Computed values

HfZrO4 (Pc), complex formed by tantalum substituting for hafnium and an interstitial hydrogen atom, polar orthorhombic phase, Hf and Zr in alternate (001) planes, charge +1, spin 1/2, about C1 symmetry, nucleus: Zr with 7 O at 2.04 to 2.25 Å, 3.46 Å from the atom with the most spin
functional: r2SCAN on HSE06 geometries
remark: hardly checked against measurements for such a metal; this charge is never the stable one; the isotropic part lacks core polarization; in a test radical the isotropic part was over 25% off the all-electron value
anisotropic component (A∥ − A_iso)/2 of the ⁹¹Zr hyperfine tensor: -0.55 MHz

monoclinic ZrO2 (P21/c), complex formed by gallium substituting for zirconium and lanthanum substituting for zirconium, charge -1, spin 1/2, about C1 symmetry, nucleus: Zr with 7 O at 2.02 to 2.34 Å, 2.14 Å from the atom with the most spin
functional: PBEsol on HSE06 geometries
remark: this charge is never the stable one; the isotropic part lacks core polarization
anisotropic component (A∥ − A_iso)/2 of the ⁹¹Zr hyperfine tensor: -1.12 MHz